1. amorphous Si3N4 surface with 4.3 NH2 nm⁻² and 4.3 NH nm⁻², reaction N-H* + Hf(NMe2)4 → N-Hf(NMe2)3* + HNMe2 (Hf(NMe2)4 = tetrakis(dimethylamido)hafnium), 1.16 nm² surface unit cell, gas-phase pressure of 10 Pa: transition-state theory on rev-vdW-DF2//r2SCAN+rVV10 (remark: this method missed its lab check on sticking probabilities; crowded by its periodic images; includes a surface proton's move; its edge-sharing tetrahedra may be unusually reactive; one patch of a glass that a learned potential made; the slab has a lower form) log10 of the reverse rate constant in s⁻¹ at 250 °C 12.9
2. bare Ru(0001), reaction Hf(MeCp)2Me(OMe) → C14H19HfO* + H* (by C-H scission; Hf(MeCp)2Me(OMe) = methoxo(methyl)bis(methylcyclopentadienyl)hafnium) at a full inhibitor layer of butylphosphonic acid (bound by BuPO3H2 → PC4H10O3* + ½ H2; 5.7 per nm²), less one molecule per cell,, 1.57 nm² cell, gas at 10 Pa: transition-state theory on r2SCAN+rVV10 (remark: not checked against measurements; a higher saddle may lie on the way; a product has no bond to the surface, and might desorb; an unconfirmed saddle; the reference layer relaxed to a lower form; with estimated vibrations) log10 of the reverse rate constant in s⁻¹ at 250 °C -5.9
3. bare (100) face of TiN, reaction RuCp2 → C10H9Ru* + H* (by C-H scission, on the surface's metal atoms; RuCp2 = bis(cyclopentadienyl)ruthenium), 1.16 nm² surface unit cell, gas-phase pressure of 10 Pa: transition-state theory on optB88-vdW//r2SCAN+rVV10 (remark: r2SCAN+rVV10 missed its lab check on sticking probabilities; a structure isn't fully relaxed) log10 of the reverse rate constant in s⁻¹ at 250 °C 11.5
4. bare Cu(111), reaction [CH2O3S]H* + RuO4 → [CH2O3S]ORuO2(OH)* at a full inhibitor layer of methanesulfonic acid (bound by MeSO3H → CH3SO3* + ½ H2; 5.4 per nm²), 1.48 nm² cell, gas at 10 Pa: transition-state theory on rev-vdW-DF2//r2SCAN+rVV10 (remark: not checked against measurements; an unconfirmed saddle; the reference layer relaxed to a lower form; with estimated vibrations) log10 of the reverse rate constant in s⁻¹ at 250 °C -4.1, log10 of the reactive uptake coefficient at 250 °C -13.0
5. amorphous SiO2 with 4.1 OH per nm², carrying the product of O-H* + Mo(PhEt)2 → O-Mo(PhEt)(PhEt·H)*, reaction Mo(PhEt)(PhEt·H)* + H2 → MoH(PhEt)(PhEt·H)* + H* (with that H on an atom that held the fragment), 1.45 nm² cell, gas at 10 Pa: transition-state theory on HSE06-D3(BJ)//r2SCAN+rVV10 (remark: not checked against measurements; a lower path may exist; a product has no bond to the surface, and might desorb; a structure isn't fully relaxed; one patch of a glass that a learned potential made; other bonds change too; the precursor's own reaction is doubtful; the saddle covers only part of the step; the slab has a lower form) log10 of the reverse rate constant in s⁻¹ at 250 °C 2.6
6. amorphous HfO2 with 6.7 OH/nm², reaction O-H* + Hf(NEtMe)4 → O-Hf(NEtMe)3* + HNEtMe (Hf(NEtMe)4 = tetrakis(ethylmethylamido)hafnium) at a full inhibitor layer of bis(dimethylamino)dimethylsilane (bound by SiMe2(NMe2)2 + H* → SiC4H12N* + C2H7N; 1.7 per nm²), less one molecule per cell,, 1.19 nm² surface unit cell, gas-phase pressure of 10 Pa: transition-state theory on rev-vdW-DF2//r2SCAN+rVV10 (remark: not checked against measurements; one patch of a glass that a learned potential made; other bonds change too; with estimated vibrations) log10 of the reverse rate constant in s⁻¹ at 250 °C 13.0, log10 of the reactive uptake coefficient at 250 °C -1.3
7. amorphous Al2O3 with 7.2 OH/nm², reaction O-H* + Hf(NMe2)4 → O-Hf(NMe2)3* + HNMe2 (Hf(NMe2)4 = tetrakis(dimethylamido)hafnium) at a full inhibitor layer of bis(dimethylamino)dimethylsilane (bound by SiMe2(NMe2)2 + H* → SiC4H12N* + C2H7N; 1.8 per nm²), less one molecule per cell,, 1.11 nm² surface unit cell, gas-phase pressure of 10 Pa: transition-state theory on ωB97M-V//r2SCAN+rVV10 (remark: not checked against measurements; one patch of a glass that a learned potential made; other bonds change too; the slab has a lower form; with estimated vibrations) log10 of the reverse rate constant in s⁻¹ at 250 °C -4.9, Arrhenius activation energy for product desorption into the gas phase at 250 °C 1.63 eV, common logarithm of k_des in s⁻¹ for the volatile product at 250 °C 1.1
8. amorphous Ta2O5 with 4.7 OH/nm², reaction O-H* + MoO2Br2 → O-MoO2Br* + HBr, 1.27 nm² surface unit cell, gas-phase pressure of 10 Pa: transition-state theory on rev-vdW-DF2//r2SCAN+rVV10 (remark: this method missed its lab check on sticking probabilities; a lower path may exist; one patch of a glass that a learned potential made; the product isn't quite the equation's; the slab has a lower form; with estimated vibrations) log10 of the reverse rate constant in s⁻¹ at 250 °C 11.2
9. bare W(110), reaction [C4H4S]* + Mo(CO)6 → [C4H4S]Mo(CO)5* + CO at a full inhibitor layer of thiophene (bound by thiophene → C4H4S*; 2.7 per nm²), 1.48 nm² cell, gas at 10 Pa: transition-state theory on rev-vdW-DF2//r2SCAN+rVV10 (remark: not checked against measurements; from a constrained structure, not a true saddle; other bonds change too; the top may be a constrained point on the way into the layer; with estimated vibrations) log10 of the reverse rate constant in s⁻¹ at 250 °C -9.4
10. (0001)-oriented wurtzite ZnO with a hydroxyl-terminated surface carrying 5.6 bridged OH groups/nm², reaction Hf(NMe2)4 → Hf(NMe2)3* + NMe2* (with further changes of bonds; Hf(NMe2)4 = tetrakis(dimethylamido)hafnium), 1.08 nm² surface unit cell, gas-phase pressure of 10 Pa: transition-state theory on rev-vdW-DF2//r2SCAN+rVV10 (remark: this method missed its lab check on sticking probabilities; crowded by its periodic images; other bonds change too; the polar slab has an unscreened field; the saddle may be that of another motion; with estimated vibrations) log10 of the reverse rate constant in s⁻¹ at 250 °C 2.7
11. clean Mo(110), reaction MoCp2H2 → MoH(C5H5)2* + H* (MoCp2H2 = bis(cyclopentadienyl)dihydridomolybdenum) at a full inhibitor layer of (dimethylamino)trimethylsilane (bound by SiMe3(NMe2) → SiC5H14N* + ½ H2; 2.0 per nm²), less one molecule per cell,, 1.54 nm² surface unit cell, gas-phase pressure of 10 Pa: transition-state theory on rev-vdW-DF2//r2SCAN+rVV10 (remark: not checked against measurements; from a constrained structure, not a true saddle; the true top may be higher; with estimated vibrations) log10 of the reverse rate constant in s⁻¹ at 250 °C 8.7, log10 of the reactive uptake coefficient at 250 °C 0.0
12. amorphous Si2N2O functionalized with NH2 at 1.7/nm², OH at 3.4/nm² and NH at 3.4/nm², reaction O-H* + MoCl5 → O-MoCl4* + HCl at a full inhibitor layer of (dimethylamino)trimethylsilane (bound by SiMe3(NMe2) + H* → SiC3H9* + C2H7N; 2.5 per nm²), less one molecule per cell,, 1.18 nm² surface unit cell, gas-phase pressure of 10 Pa: transition-state theory on HSE06-D3(BJ)//r2SCAN+rVV10 (remark: not checked against measurements; an unconfirmed saddle; its edge-sharing tetrahedra may be unusually reactive; one patch of a glass that a learned potential made; the slab has a lower form; with estimated vibrations) log10 of the reverse rate constant in s⁻¹ at 400 °C -2.3, log10 of the reactive uptake coefficient at 400 °C -5.4